Formula & Case & Method & Remark & In 3d chemical shift in binding energy, referenced to the average of all In sites in the defect-free film [eV] \\
\hline
a-InGaZnO4 at a low density of 5.24 g/cm³ & In atom (neighbours O at 2.06, 2.10, 2.18, 2.50 and 2.52 Å; H at 1.79 Å; nearest metal Zn at 3.16 Å; 1.79 Å from the defect) at interstitial H (charge -1; as H on metal; nearest metals In at 1.8 Å, In at 1.9 Å, Zn at 2.6 Å, Ga at 2.8 Å and In at 3.4 Å) & HSE06 ΔSCF on r2SCAN geometries & not checked against measurements; a learned potential made the glass; usually not the lowest form at this charge; includes a lasting rearrangement of the glass; without the cell's charged background, about 0.2 eV higher per unit of positive charge & 0.08 \\